DFT results

## TiFeNiAl in F-43m
mBEEF results
remark: doubtful
formation enthalpy: -0.61 eV atom⁻¹

## MgCd3Zn2S6 in Cm
r²SCAN results
hole effective mass (harmonic mean over directions): 0.539 m_e

## Cu9Ni2Au in P4/mmm
GGA-PBEsol results
formation enthalpy: -0.01 eV atom⁻¹

## ordered LiTaSe0.5Te1.5 in P3m1, at 2 GPa
HSE06 results
dilatation ΔV/V: -3.017 %

## ReFeGe in P6_3/mmc
GGA-PBEsol results
net magnetic moment μ: 0.58 Bohr magnetons per atom

## La2YIn3S6 in C2/m
HSE06 results
m_e*: 0.75 m_e

## Cs2SeS2 in Cmc21
SevenNet-0 (machine-learned potential) results
average volume per atom: 38.0 Å³/atom

## RuCo3Ni in Imm2
MACE-MPA-0 (machine-learned potential) results
formation enthalpy: 0.12 eV atom⁻¹

## ordered Mg0.125Cd0.5Zn0.375S in P3m1, +1.6% uniaxial strain along [0001]
r²SCAN results
m_e*: 0.20 m_e

## Cd3HgSeTe3 in P3m1
PET-OMat-S (machine-learned potential) results
remark: without LO-TO splitting
ω_max(Γ): 168 1/cm

## PtAuAg2 in R-3m, -2.4% uniaxial strain along [0001]
EAM (force field) results
E_strain: 4.062 meV atom⁻¹
σ_uniaxial (tensile > 0): -3.480 GPa

## K3Ca2F7 in I4/mmm
HSE06 results
strong-absorption edge at α = 10 × 10⁴ cm⁻¹: 9.387 eV
reflectance R at λ = 589 nm: 2.548 %
refractive index n (λ = 589 nm): 1.380
imaginary part of the refractive index at 589 nm: 0.000
refractive index n (λ = 193 nm): 1.448
imaginary part of the refractive index at 193 nm: 0.000

## ZnCd4S4Se in P1
HSE06 results
formation enthalpy: -0.77 eV atom⁻¹

## ordered NiBr0.5Cl1.5 in P1, P1 order with 36% unlike pairs
rVV10 results
remark: doubtful: it relaxed to a cell whose proportions differ from the given one's by over 8%
Hill-averaged shear modulus G_H: 10.06 GPa
E_Hill: 26.66 GPa
max. Γ phonon freq. (computed cell): 344.4 1/cm
relative energy vs. the P1 ordering with 50% heteroatomic pairs: 0.323 meV atom⁻¹
Hill-averaged Poisson ratio: 0.325

## Cu5Al6 in Immm
PET-OMat-S (machine-learned potential) results
average volume per atom: 14.0 Å³/atom

## NiZn2Al in P6_3/mmc
revTPSS results
mean density of states in a window of roughly ±0.2 eV centred on E_F: 0.256 states/eV per atom

## CuAg7 in I4/mmm
GGA-PBEsol results
average volume per atom: 16.1 Å³/atom

## Mg2AgGaTe3Se in Cc
GGA-PBEsol results
average volume per atom: 30.0 Å³/atom

## LaNiPd3In in R3m
PET-OMat-S (machine-learned potential) results
average volume per atom: 18.3 Å³/atom

## Hf5Fe4Ge in P4/mmm
LDA results
remark: doubtful: it includes the strain energy of another functional's geometry
formation enthalpy: -0.42 eV atom⁻¹

## SnGe2C3Si2 in P1, -2.4% biaxial strain in the (001) plane
HSE06 results
calculated band-gap energy: 0.55 eV

## UNiGa5 in P4/mmm
PBEsol+SOC results
remark: not the ground state
mean density of states in a window of roughly ±0.2 eV centred on E_F: 1.053 states/eV per atom
largest orbital moment magnitude on any atom: 0.643 μB

## Sr8RuPtO12 in R-3
PBEsol+DMFT results
maximum long-time d-shell magnetic moment in the paramagnetic phase: 1.723 μB
max. instantaneous d moment: 2.072 μB

## CaCu2Zn3O6 in P31m
GGA-PBEsol results
shear sound speed (polycrystalline): 2.007 km/s
elastic Debye temperature θ_D: 293.8 K

## Y2BiSbO6 in R3
HSEsol results
calculated direct band gap: 4.421 eV

## Hf2MnTe4 in C2/m
r²SCAN results
average volume per atom: 26.7 Å³/atom

## IrCoRhAl4 in Amm2, +2% biaxial strain in the (001) plane
BEEF-vdW results
mean density of states in a window of roughly ±0.2 eV centred on E_F: 0.488 states/eV per atom
E_strain: 10.96 meV atom⁻¹
average of the two in-plane principal stresses (tension taken as positive): 5.822 GPa

## MgSn in Pm-3m
WC results
average volume per atom: 24.2 Å³/atom

## YbTaO4 (ytterbium tantalate) in I4_1/amd
GGA-PBEsol results
second-order elastic constant C13: 91.55 GPa
second-order elastic constant C33: 275.8 GPa
second-order elastic constant C44: 16.15 GPa
Hill-averaged Poisson ratio: 0.387

## Ga6AlN3Sb4 in Imm2
PET-OMAD-S (machine-learned potential) results
Hill-averaged shear modulus G_H: 19.57 GPa
E_Hill: 54.35 GPa
Hill-averaged Poisson ratio: 0.388
longitudinal sound velocity v_l (polycrystalline): 4.289 km/s
shear sound speed (polycrystalline): 1.832 km/s
elastic Debye temperature θ_D: 227.8 K

## CsPbInBr5Cl in P1, at 1.5 GPa
GGA-PBEsol results
calculated band-gap energy: 2.36 eV

## Sn2As2Te5 in P3m1, P3m1 order with 36% unlike pairs
LDA results
remark: doubtful: it includes the strain energy of another functional's geometry
relative energy vs. the P-3m1 ordering with 29% heteroatomic pairs: 1.389 meV atom⁻¹